First-principles data

According to r²SCAN, an O atom (bonded to 1 In, 1 Ga and 2 Zn; to 1 Ga and 2 Zn without the defect; 3.56 Å from the defect) at an O vacancy (charge +2; the missing O was bonded to 1 In, 2 Ga and 1 Zn; nearest metals In at 2.4 Å, Ga at 2.5 Å, Zn at 2.5 Å, Ga at 2.7 Å and Ga at 3.3 Å) in amorphous InGaZnO4 with a low mass density of 5.53 g cm⁻³ (remark: not checked against measurements; a learned potential made the glass; without the cell's charged background, about 0.2 eV higher per unit of positive charge; with the core hole its sign may differ) has an initial-state O 1s core-level binding energy shift relative to the O average in the defect-free film of -0.12 eV and an initial-state O 1s core-level binding energy shift relative to the same atom in the defect-free structure of 0.06 eV.